Computed values

Crystal, Case, Theory, Remark, "Core-level Co 2p3/2 binding energy (from the Fermi level, calibrated to one measured line) [eV]"
clean CoSi2(111) with the surface stacking sequence Si/Co/Si, "surface Co atom (bonded to 7 Si, and to Si of the adsorbate; 0.4 Å below the adsorbate-free surface's top heavy atom) beside reacted SiMe2Cl2 (split into C2H6ClSi (on Co) and Cl (on Co and Si)), adsorbed at an areal density of 0.91/nm²", RPBE ΔSCF on r²SCAN+rVV10 geometries, "its lab check passed, but had no case like this; its calibration, in a metal, may not carry over; other products may be lower", 778.61
bare Co(0001) surface, "surface Co atom (bonded to 9 Co, and to C of the adsorbate; 0.1 Å above the adsorbate-free surface's top heavy atom; one of 6 alike) beside reacted InMe3 (split into CH3In (on Co) and 2 × CH3 (on Co)), adsorbed at an areal density of 1.19/nm²", r²SCAN ΔSCF on r²SCAN+rVV10 geometries, "its lab check passed, but had no case like this; its calibration, in a metal, may not carry over; other products may be lower; about the mean of a spin-split line", 778.38